gaseous Pt(CO)3(PMe3)⁺ (doublet, cation of: tricarbonyl(trimethylphosphine)platinum) was studied in ωB97X-D3(BJ), where its highest integrated spin density on one carbonyl ligand (Hirshfeld partitioning) equals 0.17 and its Hirshfeld ρ_spin(PMe3) equals 0.14.